First-principles data

MgSrPCl (P3m1, no. 156) was studied in LDA (VWN), where its directional harmonic mean hole mass ⟨1/m_h*⟩⁻¹ equals 0.515 m_0.